Calculated properties

Compound; Symmetry; Case; Functional; Remark; Result
MgCdSi2As4; I-4, tetragonal; -; r²SCAN; -; "Frohlich coupling (hole) 0.22; Frohlich coupling (electron) 0.19"
alpha-silver metavanadate; -; -; r²SCAN; -; "vibrational free energy (50 K) 62 meV/atom; vibrational free energy (100 K) 58 meV/atom; vibrational free energy (200 K) 42 meV/atom; vibrational free energy (298 K) 18 meV/atom; vibrational free energy (600 K) -91 meV/atom; vibrational free energy (1000 K) -292 meV/atom"
SrAl2Sb2O7; R32; -; r²SCAN; -; "elastic constant (C11) 130 GPa; elastic constant (C12) 63.4 GPa; elastic constant (C13) 27.9 GPa; elastic constant (C33) 101 GPa; elastic constant (C44) 17.4 GPa; elastic constant (C14) 2.5 GPa"
BaSr2TiO5; Immm, orthorhombic; -; r²SCAN; without LO-TO splitting; highest zone-center phonon 589 cm⁻¹
KMnPO4; P-1; -; r²SCAN+U and HSE06; -; highest polar longitudinal frequency 1124 cm-1
CuFeCr4S8; F-43m, cubic; -; r²SCAN; -; "rms displacement along one axis at 0 K (Cu) 0.047 Å; rms displacement along one axis at 0 K (Fe) 0.043 Å; rms displacement along one axis at 0 K (Cr) 0.041 Å; rms displacement along one axis at 0 K (S) 0.048 Å"
NbRuP; Pnma; -; HSE06 + spin-orbit coupling; -; "undoped conductivity over relaxation time (300 K) 81 ×10¹⁸ per Ω m s; undoped conductivity over relaxation time (600 K) 82 ×10¹⁸ per Ω m s; undoped conductivity over relaxation time (900 K) 84 ×10¹⁸ per Ω m s"
CaAl2SiO6; Cc, monoclinic; holes; HSE06 + spin-orbit coupling; The holes are so heavy that they may hop rather than move in bands, which the calculation assumes; "Seebeck coefficient at 300 K (doping 1e+18 per cm³) 794 μV/K; Seebeck coefficient at 300 K (doping 1e+19 per cm³) 595 μV/K; Seebeck coefficient at 300 K (doping 1e+20 per cm³) 398 μV/K; Seebeck coefficient at 300 K (doping 1e+21 per cm³) 203 μV/K"
La2AgGaS5; Cmc21, orthorhombic; -; r²SCAN; -; "vibrational free energy (50 K) 32 meV/atom; vibrational free energy (100 K) 27 meV/atom; vibrational free energy (200 K) 7 meV/atom; vibrational free energy (298 K) -24 meV/atom; vibrational free energy (600 K) -161 meV/atom; vibrational free energy (1000 K) -402 meV/atom"
ScCu2; I4/mmm; -; r²SCAN; -; "resistivity at 300 K (a) 12 μΩ cm; resistivity at 300 K (c) 15 μΩ cm"
tungsten difluoride dioxide; Cmcm, orthorhombic; -; r²SCAN and r²SCAN+rVV10; -; "electronic permittivity 3.68; ionic permittivity 4.94; refractive index 1.92; birefringence 0.399; reflectance below the gap 0.099; electronic polarisability 7.01 Å³ per formula unit"
MgZrN2; Pnma; holes; HSE06 + spin-orbit coupling; -; "Seebeck coefficient at 600 K (doping 1e+18 per cm³) 534 μV/K; Seebeck coefficient at 600 K (doping 1e+19 per cm³) 338 μV/K; Seebeck coefficient at 600 K (doping 1e+20 per cm³) 157 μV/K; Seebeck coefficient at 600 K (doping 1e+21 per cm³) 60 μV/K"
lithium cadmium borate; P-1, triclinic; T/K = 300; r²SCAN; -; "frequency below which heat is carried (50%) 50 cm-1; frequency below which heat is carried (90%) 99 cm-1"
Ag(XeF2)2(PF6); I4/mcm; electrons; r²SCAN + spin-orbit coupling; -; highest power factor over relaxation time (with a coefficient of at least 100 microvolt per K, 300 K) 8.5 ×10¹⁰ W/(m K² s)
MgSnF6; R-3; at 600 K; r²SCAN; -; "frequency below which heat is carried (50%) 69 cm-1; frequency below which heat is carried (90%) 214 cm-1"
BaCa3Te4; P63/mmc, hexagonal; -; r²SCAN+rVV10; -; "mean on site force constant (Ba) 70 N/m; mean on site force constant (Ca) 61 N/m; mean on site force constant (Te) 69 N/m"